Computed values

[DFT-HSE06] BaMg2P2 (I4/mmm), (101) surface, ending in P over Mg, from the bulk band edges: conduction band minimum below the vacuum level = 3.91 eV
[r²SCAN with HSE06 band edges] Cd1 Mg5 S6 (C2/m, #12), sulfur-on-cadmium antisite defect (remark: further charges may be stable): ε(2+/+) − Ev = 0.68 eV, Ec − ε(2+/+) = 2.38 eV, ε(+/0) − Ev = 1.24 eV, donor ionization energy (+/0) = 1.82 eV, ε(0/2−) − Ev = 1.34 eV, Ec − ε(0/2−) = 1.73 eV